Q: What does r2SCAN give for NiO₃V (I4mm, #107)?
A: The density is 3.86 g cm⁻³ and the atomisation energy per atom is 5.52 eV atom⁻¹.

Task: estimate the r2SCAN result for lutetium oxide fluoride (Pca2₁, #29).
Answer: density 8.97 g cm⁻³, energy relative to the most stable decomposition products 12 meV per atom and atomisation energy per atom 6.82 eV atom⁻¹

Task: estimate the PBEsol result for Ba2Cu4Zr3S10 (C2/m).
Answer: density 4.57 g cm⁻³

Task: estimate the r²SCAN+U+rVV10 result for CrI₆Mn₂ (P2₁/c, #14).
Answer: density 5.07 g cm⁻³ and energy relative to the most stable decomposition products 25 meV per atom

Task: estimate the r2SCAN result for Br₄CsKTe (Pmmm, #47).
Answer: density 3.58 g cm⁻³, energy relative to the most stable decomposition products 68 meV per atom and atomisation energy per atom 2.60 eV atom⁻¹

Q: What does r²SCAN+rVV10 give for gadolinium oxide bromide (R3̄m, #166)?
A: The density is 6.53 g cm⁻³ and the atomisation energy per atom is 6.05 eV atom⁻¹.

Task: estimate the r2SCAN result for CrH₂Li (C2/m, #12).
Answer: density 2.95 g cm⁻³

Task: estimate the r2SCAN result for HfTaNi4 (P4/mmm).
Answer: density 12.30 g cm⁻³, energy relative to the most stable decomposition products 73 meV per atom, atomisation energy per atom 5.84 eV atom⁻¹ and DOS(E_F) 0.42 per eV per atom

Q: What does PBE give for CsCl-type OsZr?
A: The density is 13.22 g cm⁻³, the energy relative to the most stable decomposition products is -168 meV per atom, the atomisation energy per atom is 7.85 eV atom⁻¹ and the DOS(E_F) is 0.21 per eV per atom.

Task: estimate the PBE result for KSnP (P63mc).
Answer: density 3.45 g cm⁻³ and atomisation energy per atom 2.88 eV atom⁻¹

Q: What does r²SCAN+U give for F₃OV₂ (Amm2, #38)?
A: The density is 4.15 g cm⁻³.

Q: What does r2SCAN give for CuFe₃O₆ (Pc, #7)?
A: The density is 5.53 g cm⁻³, the energy relative to the most stable decomposition products is 20 meV per atom and the atomisation energy per atom is 4.90 eV atom⁻¹.

Task: estimate the r2SCAN result for NaGeAsO5 (C2/c).
Answer: density 4.80 g cm⁻³, energy relative to the most stable decomposition products 58 meV per atom and atomisation energy per atom 4.41 eV atom⁻¹

Task: estimate the r²SCAN+rVV10 result for NiMnSe2 (Pmma).
Answer: density 6.38 g cm⁻³, energy relative to the most stable decomposition products 33 meV per atom and atomisation energy per atom 4.06 eV atom⁻¹

Q: What does PBE give for CuS₆Ta₂W (P6₃22, #182)?
A: The density is 7.52 g cm⁻³, the energy relative to the most stable decomposition products is 35 meV per atom, the atomisation energy per atom is 5.53 eV atom⁻¹ and the DOS(E_F) is 0.32 per eV per atom.

Task: estimate the r²SCAN+U result for CoV2O6 (P-1).
Answer: density 3.22 g cm⁻³ and energy relative to the most stable decomposition products 14 meV per atom

Q: What does r2SCAN give for CoSe₂V (P4̄m2, #115)?
A: The density is 5.16 g cm⁻³, the energy relative to the most stable decomposition products is 107 meV per atom, the atomisation energy per atom is 4.22 eV atom⁻¹ and the DOS(E_F) is 0.43 per eV per atom.

Task: estimate the r2SCAN result for Fe₂RbSe₃ (Cmcm, #63).
Answer: density 4.43 g cm⁻³, energy relative to the most stable decomposition products -35 meV per atom and atomisation energy per atom 3.75 eV atom⁻¹

Q: What does r²SCAN+U give for CaO₄SiV (Imma, #74)?
A: The density is 3.96 g cm⁻³.

Task: estimate the r²SCAN+D3 result for (H3O)MgF3·6H2O (Pc).
Answer: density 1.54 g cm⁻³ and energy relative to the most stable decomposition products 30 meV per atom

Q: What does r2SCAN give for Al₂CoPTh (I4mm, #107)?
A: The density is 7.19 g cm⁻³, the atomisation energy per atom is 5.05 eV atom⁻¹ and the DOS(E_F) is 0.35 per eV per atom.

Task: estimate the r²SCAN+U result for Ba₂LuMoO₆ (Immm, #71).
Answer: density 7.35 g cm⁻³ and energy relative to the most stable decomposition products -15 meV per atom

Q: What does r2SCAN give for thallium(I) orthovanadate (P6₃mc, #186)?
A: The density is 7.24 g cm⁻³, the energy relative to the most stable decomposition products is 78 meV per atom and the atomisation energy per atom is 4.39 eV atom⁻¹.

Task: estimate the PBE result for V7Pd (Im-3m).
Answer: density 7.08 g cm⁻³, energy relative to the most stable decomposition products 7 meV per atom, atomisation energy per atom 5.24 eV atom⁻¹ and DOS(E_F) 0.99 per eV per atom

Task: estimate the r²SCAN+U result for alpha-iron(III) oxyhydroxide.
Answer: density 4.23 g cm⁻³ and energy relative to the most stable decomposition products -13 meV per atom
Measurements on it find a density of 4.3 g/cm³ (goethite (α)).

Q: What does r2SCAN give for LiYSn (Pnma)?
A: The density is 5.12 g cm⁻³, the atomisation energy per atom is 3.76 eV atom⁻¹ and the DOS(E_F) is 0.17 per eV per atom.

Q: What does r²SCAN+U give for CoCuF₇Rb (P2₁, #4)?
A: The density is 4.17 g cm⁻³ and the energy relative to the most stable decomposition products is 7 meV per atom.

Task: estimate the PBE result for Na3(BF4)I2 (Cmc21).
Answer: density 2.18 g cm⁻³, energy relative to the most stable decomposition products 36 meV per atom and atomisation energy per atom 3.92 eV atom⁻¹

Task: estimate the r2SCAN result for CoF₆LiPd (Pnn2, #34).
Answer: density 4.69 g cm⁻³ and atomisation energy per atom 3.89 eV atom⁻¹

Task: estimate the PBE result for CuNbS2 (P63/mmc) (no spin).
Answer: density 5.05 g cm⁻³, atomisation energy per atom 4.96 eV atom⁻¹ and DOS(E_F) 0.04 per eV per atom

Task: estimate the r2SCAN result for AlCsH₂ (Cmcm, #63).
Answer: density 2.81 g cm⁻³, energy relative to the most stable decomposition products 2 meV per atom and atomisation energy per atom 2.50 eV atom⁻¹

Task: estimate the r²SCAN+rVV10 result for AcSn2Br7 (Pmn21).
Answer: density 5.18 g cm⁻³, energy relative to the most stable decomposition products 35 meV per atom and atomisation energy per atom 3.54 eV atom⁻¹